According to r2SCAN+rVV10, LiSO<sub>3</sub>Br (C2/m) has a mean Bader charge (Li) of 0.92 e, a mean Bader charge (S) of 3.45 e, a mean Bader charge (Br) of -0.12 e and a mean Bader charge (O) of -1.42 e.
According to r²SCAN, ZrTiAg<sub>4</sub> (P4/mmm) has a states at the Fermi level of 0.33 per eV per atom.